Calculated properties

HSE06 (relaxed in HSE06) + transition-state theory with r²SCAN prefactors predicts that V_O in a-In-Ga-Zn-O (In:Ga:Zn = 2:1:1) (171-atom sample no. 1) (remark: a learned potential made the glass; not checked against measurements; corrected for the glass's own relaxation) has a log10 of the effective defect diffusivity in cm²/s at 100 °C, Fermi level at the conduction band minimum, including trapping at charge 0 of -19.9, a log10 of the effective defect diffusivity in cm²/s at 200 °C, Fermi level at the conduction band minimum, including trapping at charge 0 of -15.8, a log10 of the effective defect diffusivity in cm²/s at 300 °C, Fermi level at the conduction band minimum, including trapping at charge 0 of -13.1 and a log10 of the effective defect diffusivity in cm²/s at 400 °C, Fermi level at the conduction band minimum, including trapping at charge 0 of -11.3.

DFT-HSE06 gives H in an interstitial position adjacent to substitutional P on the Si site in quartz (silica) in P3221, #154 (in its lowest form at each charge) (remark: not checked against measurements) a relaxation volume in charge state 0 of 2.7 Å3, a formation energy sensitivity to equibiaxial tensile strain in the (001) plane for the defect with charge 0, ∂E_form/∂ε of -4 meV/%, a minimum ∂E_form/∂ε over orientations, uniaxial tension along [100] with lateral relaxation, charge state 0 of -31 meV/% and a strain sensitivity of the defect formation energy under [100] uniaxial tensile stress, signed maximum over orientations (q = 0) of 32 meV/%.

HSE06 on r²SCAN+rVV10 geometries gives monoclinic (P21/c) HfO2 with uncompensated vacancies on 3.12% of the O sites (clamped to the polar phase's (001) plane at 0% biaxial strain, in its own lowest orientation, Hf32O62 cell) (remark: not checked against measurements) a relative energy (polar Pca2_1 film = 0) of -49.7 meV per formula unit.

CCSD(T)//ωB97X-D3(BJ) gives the gas-phase dissociative ionization e⁻ + ZrCp(NH2) → ZrCp + NH2⁺ + 2 e⁻ (remark: not checked against measurements; a ground state's spin is unsure) a 0 K thermochemical limit for the reaction of 15.63 eV.

rev-vdW-DF2 gives CH3NC(CH)O* + O* -> CH3NC(C)O* + OH* on Ru (10-11) (remark: this method missed its lab check) an energy barrier measured from the isolated adsorbed reactants of 1.26 eV.

r²SCAN + one-dimensional multiphonon theory with HSE06 coupling gives substitutional Os on the Hf site in m-hafnium oxide (net spin 2 μB at charge +2 and 3 μB at charge +1) (remark: a lower electronic state was found; the carrier changes its orbital on the way; from an extrapolated curve; other routes probably dominate; such values missed their lab check badly, and real capture can be far faster) an electron capture cross section by direct multiphonon emission at 300 K for the defect in charge state +2 of 1.3e-24 cm².

r²SCAN on r²SCAN+rVV10 geometries gives the reaction Si-O + NH3 → Si-NH2 + H-O of one molecule with one Si-O bond in Si30C10O55H30 supercell representing OSG (SiCOH) with 1 terminal methyl per 3 Si (mean over 3 typical bonds) (remark: barely checked against measurements; the glass is a bond-switching model; probably about 0.2 eV too low, to judge by coupled cluster on molecules) a TS energy (relative to the isolated molecule and bare glass) of 1.90 eV and a barrier height from the molecule's lowest-energy configuration adjacent to the bond of 1.50 eV.

scalar-relativistic ωB97M-V gives the scandium–bismuth neutral-atom pair in isolation (lowest electronic state found, relative to the separate atoms) (remark: not checked against measurements; lacks spin-orbit coupling, which matters here) an interatomic potential energy U(r) at r = 1.1 Å of 136.8 eV, an interatomic potential energy U(r) at r = 1.2 Å of 93.61 eV, an interatomic potential energy U(r) at r = 1.3 Å of 64.38 eV, an interatomic potential energy U(r) at r = 1.4 Å of 43.92 eV, an interatomic potential energy U(r) at r = 1.5 Å of 29.96 eV and an interatomic potential energy U(r) at r = 1.6 Å of 20.18 eV.

r²SCAN+rVV10 predicts that an m-ZrO2 (-111) slab in vacuum (P21/c, 5 cation layers) (with 4 × (O replaced by 2 F) on each face per 44 Å² cell) (remark: not checked against measurements) has a mean bond distance for surface fluorine with 1 nearest-neighbour cation of 1.88 Å, an average net Bader charge of F with 1 cation neighbor at the surface of -0.64 e, a mean bond length of surface fluorine with 2 cation neighbours of 2.17 Å, a Bader partial charge averaged over surface fluorine atoms bridging 2 cations of -0.73 e, a mean bond length of surface fluorine with 3 cation neighbours of 2.24 Å and a Bader partial charge averaged over surface fluorine atoms bridging 3 cations of -0.79 e.

harmonic transition-state theory on r²SCAN+rVV10//rev-vdW-DF2 gives the reaction AlH2(hfac)* → AlH2* + hfac* on Al-terminated θ-CuAl2(001) (hfac: hexafluoroacetylacetonate) (remark: the same calculation in rev-vdW-DF2 missed its lab check on barriers; the surface itself rearranges; DFT didn't follow the whole path) a log10(k_rev/s⁻¹) at 300 °C, per site at unit coverages of 5.4.

ωB97M-V//ωB97X-D3(BJ) gives the gas-phase dissociation AlMe(PH3)⁺ → AlMe + PH3⁺ (remark: not checked against measurements) an E_diss at 0 K of 3.19 eV.

G0W0@r²SCAN + r²SCAN relaxation energies predicts that substitutional C on the Be site in wurtzite beryllium oxide in P63mc, #186 (remark: an unsure finite-size correction; the host's gap may be too narrow; not converged with the cell's size; not checked against measurements) has a (2-/3-) charge transition level above the VBM of 8.11 eV and a (3-/4-) charge transition level above the VBM of 8.79 eV.

HSE06 on r²SCAN geometries predicts that the Mg recoil in magnesium oxide in Fm-3m, #225 (bonded to 6 O, 184-atom cell at 0 K, kicked along [-0.1 0.11 -1], 8° from pointing at a bonded neighbour, on a line that passes 0.3 Å from the O atom 2.1 Å ahead, one trajectory after a recoil of 97.2 eV) (remark: not checked against measurements) has a stored energy of the relaxed damage of 9.67 eV.

HISS gives oxygen vacancy near the a-HfO2/a-InGa3Zn2O8 interface (0.1 Å into the amorphous HfO2 from interface 2) (remark: one site in one model; one charge is only metastable; the defect moves or rebonds away from this site; a lower structure may be missing; the same calculation in HSE06 missed its lab check) a (+2/+1) charge transition level above the VBM of amorphous InGa3Zn2O8 of 5.04 eV and a (+2/0) charge transition level above the VBM of amorphous InGa3Zn2O8 of 4.14 eV.

scalar-relativistic MP2 gives the beryllium–germanium neutral-atom pair in isolation (lowest electronic state found, relative to the separate atoms) (remark: not checked against measurements; less sure, as one determinant describes the pair poorly) an interatomic potential energy U(r) at r = 2 Å of -0.943 eV.

B2GP-PLYP-D3(BJ)//ωB97X-D3(BJ) gives the negative-ion formation pathway S(OH) + e⁻ → OH⁻ + S in the gas phase (remark: not checked against measurements) a 0 K thermochemical limit for the reaction of 1.45 eV.

RPBE on r²SCAN+rVV10 geometries gives a shorted metal-ferroelectric-metal structure of Pca2_1 Hf0.5Zr0.5O2(111) with Ru(0001) as top and bottom electrodes (6 cation planes thick, ordered alloy, hcp Ru strained to fit the film, abrupt single-domain model, polarization counted from cubic fluorite, with 1/2 O removed for each outermost cation at its top interface) (remark: not checked against measurements) an up-minus-down polarization difference in n-type SBH, averaged over both electrodes of -0.12 eV and a [E(P↑) − E(P↓)]/A of -0.19 J/m².

LAK on r²SCAN geometries gives In2O3 (cubic, Ia-3) with a substitutional Cl content of 9.5×10²⁰/cm³ (2.08% of O lattice sites) (periodic array of neutral dopants, at the undoped r2SCAN lattice, no spin-orbit coupling) (remark: not checked against measurements) a Fermi energy measured from the bottom of the conduction band for rigid filling of the undoped host bands with as many electrons of 1.172 eV and a density of states at E_F with the host bands unperturbed and E_F shifted to give the same electron concentration of 1.6e+21 per eV per cm³.

HSE06 on r²SCAN geometries predicts that a Ga atom (bonded to 5 O; 3.94 Å from the defect) at an O vacancy holding one H (charge +1; as H on metal; the missing O was bonded to 2 In and 1 Ga; nearest metals Ga at 1.9 Å, In at 2.1 Å, In at 2.7 Å, In at 3.5 Å and In at 3.6 Å) in amorphous InGaZnO4 (a-InGaZnO4) (remark: such values missed their lab check; a learned potential made the glass) has a NQCC C_Q for Ga-71 of -13.9 MHz.

HSE06 ΔSCF on r²SCAN geometries predicts that an O atom (of a hydroxyl; neighbours In at 2.09 Å (which has 5 O), In at 2.17 Å (6 O); H at 0.980 Å; 0.98 Å from the defect) at interstitial H (charge +1; as a hydroxyl; nearest metals Zn at 2.3 Å, In at 2.6 Å, In at 2.8 Å, In at 2.9 Å and Zn at 3.2 Å) in amorphous In-Zn-O with In:Zn = 1:2 (remark: a learned potential made the glass; without the cell's charged background, about 0.2 eV higher per unit of positive charge) has a XPS chemical shift ΔE_b of the O 1s level relative to its mean in the defect-free film of 1.42 eV.

DD-PBE0 on HSE06 geometries gives a Zn substitutional in silicon (charge -1, spin 1/2, about Cs symmetry, nucleus: Si with 4 Si at 2.35 to 2.36 Å, 5.98 Å from the atom with the most spin) a spin density integrated over the atom's Voronoi cell of 0.022 electrons.

DD-PBE0 on HSE06 geometries gives C on N's site next to Ge on Si's site in beta-Si3N4 in P63/m (charge 0, spin 1/2, on the N site with 3 Si at a mean 1.73 Å, about Cs symmetry, nucleus: Ge with 3 N at 1.82 Å and 1 C at 1.86 Å, part of the defect, 1.86 Å from the atom with the most spin) a nuclear quadrupole coupling constant C_Q of ⁷³Ge of 40.0 MHz and a spin density integrated over the atom's Voronoi cell of 0.008 electrons.

CCSD(T)//ωB97X-D3(BJ) predicts that the insertion TiBr4(g) + SiCl2(g) → Ti(SiBrCl2)Br3(g) (remark: the same calculation in ωB97M-V missed its lab check on activation energies; part of the path wasn't followed, so the barrier may be higher; its basis overbinds saddles with such heavy atoms, so the barrier is probably too low) has an enthalpy barrier at 298 K for the singlet channel relative to the free reactants of 25.5 kJ mol⁻¹.

DFT-HSE06 predicts that N on O's site in amorphous In-Ga oxide (In:Ga = 2:1) (at an O site originally bonded to Ga at 1.83 Å, In at 2.11 Å, In at 2.19 Å, Fermi level at the conduction band minimum, against ½N2 and ½O2) (remark: a learned potential made the glass; not checked against measurements, and a related check on crystals missed; one site in one model) has a ΔE_f (charge +1) of 5.54 eV and a ΔE_f (charge -1) of 4.27 eV.

HSE06 (relaxed in HSE06) predicts that N on O's site in amorphous Ga-Zn oxide (Ga:Zn = 1:5) (at an O site originally bonded to Ga at 1.82 Å, Zn at 1.94 Å, Zn at 2.07 Å, Zn at 2.11 Å) (remark: a learned potential made the glass; not checked against measurements, and a related check on crystals missed; one site in one model; includes a lasting rearrangement of the glass) has a V_O filling energy per ½N2 (charge 0 vacant, -1 occupied, ε_F at the CBM, negative if energy is released) of 0.42 eV and a V_O filling energy per ½N2 (charge +2 vacant, -1 occupied, ε_F at the CBM, negative if energy is released) of -0.47 eV.

optB88-vdW//rev-vdW-DF2 gives the reaction Ti(CH3CH(CH3)O)* → Ti(CH3C(CH3)O)* + H* on Al-terminated γ-TiAl(110) (remark: this method puts whole depositions too far uphill) a reaction energy with each species adsorbed separately of 0.05 eV.

DFT-PBEsol gives Al3Ni2La in Cmcm, #63 (r2SCAN structure, axes c < b < a) a Sharvin conductance per unit area through the (001) plane of 0.379 ×10¹⁵ S/m², a Sharvin conductance per unit area through the (100) plane of 0.459 ×10¹⁵ S/m², a Sharvin conductance per unit area through the (010) plane of 0.385 ×10¹⁵ S/m², a Sharvin conductance per unit area through the (110) plane of 0.419 ×10¹⁵ S/m², a Sharvin conductance per unit area through the (101) plane of 0.394 ×10¹⁵ S/m² and a Sharvin conductance per unit area through the (011) plane of 0.361 ×10¹⁵ S/m².

r²SCAN on RPBE geometries gives Cr on Ni's site at the 1/2⟨110⟩ edge dislocation in Ni in Fm-3m (Burgers vector 1/2⟨110⟩, line along ⟨112⟩, glide plane (111), one defect per 8.7 Å of line) (remark: this method missed its lab check; the guest's moment changes sign between sites or methods) a binding energy to the dislocation (positive = attractive) of 0.23 eV.

a mean-field microkinetic model on r²SCAN+rVV10//rev-vdW-DF2 (worse than guessing on published processes) predicts that thermal ALD of Mo3Si on Si-terminated Mo3Si(110) from MoH2Cp2, then SiH4 (doses: 10 Pa for 2 s then 100 Pa for 10 s, with 5 s purges) (remark: this model missed its lab check; growth from the precursor alone may be false; the model has no sink for the precursor's carbon, so any that stays limits growth; no growth of Mo3Si, with solid SiC favoured; that may be false, as this functional puts deposition too far uphill) has a net Mo growth per cycle at 400 °C of 0.00 atoms/nm² and a net Si growth per cycle at 400 °C of 0.00 atoms/nm².

optB88-vdW//rev-vdW-DF2 gives cyclo[CCCCHCHCH]* on Ir(111) (remark: the same calculation in rev-vdW-DF2 missed its lab check) a formation energy ΔE_f with respect to gaseous CH4 and H2 of 7.04 eV.

r²SCAN with HSE06 band edges predicts that Cu on Al's site in α-Al2O3 in R-3c (in the growth that favours it most, with chemical potentials relative to the elements of -0.47 eV for Cu and -6.62 eV for Al) (remark: not checked against measurements) has a formation energy in the +2 charge state with the Fermi level at the valence band maximum of -0.62 eV, a formation energy in the +1 charge state with the Fermi level at the valence band maximum of -0.04 eV, a formation energy in the 0 charge state with the Fermi level at the valence band maximum of 1.00 eV, a formation energy in the -1 charge state with the Fermi level at the valence band maximum of 4.21 eV, a formation energy in the -2 charge state with the Fermi level at the valence band maximum of 9.37 eV and a defect formation energy with E_F halfway between the VBM and CBM of 0.16 eV.

r²SCAN with semicore states predicts that an O atom (bonded to 2 In and 2 Zn at 2.06 to 2.20 Å) in a-InGaZnO (In:Ga:Zn = 4:2:3) (defect-free, quenched sample 3) (remark: such values missed their lab check; a learned potential made the glass) has a nuclear quadrupole coupling constant C_Q of ¹⁷O of 2.24 MHz.